First-principles data

F6 Fe1 Pd1 (R$\bar{3}$, no. 148)
functional: r²SCAN+U
mean electron effective mass: 1.70 m_e

Hg1 Np3 S8 Tl3 (P$\bar{1}$, no. 2)
functional: r²SCAN+rVV10
mean electron effective mass: 3.10 m_e

KHgBrF2 (P21/m)
functional: r²SCAN+rVV10
mean electron effective mass: 0.58 m_e

C11H13F3O7 (P21)
functional: r²SCAN+rVV10
mean electron effective mass: 3.50 m_e

F8 Hg1 Li1 Pd2 (C2/m, no. 12)
functional: DFT-r2SCAN
mean electron effective mass: 4.50 m_e

rhombohedral sodium metaniobate (R3c, no. 161)
functional: DFT-r2SCAN
mean electron effective mass: 1.30 m_e

Ac2 Se2 Te1 (P$\bar{3}$m1, no. 164)
functional: r²SCAN+rVV10
mean electron effective mass: 0.46 m_e

Au1 P1 Rb1 S1 Se2 (C2/m, no. 12)
functional: r²SCAN+rVV10
mean electron effective mass: 0.37 m_e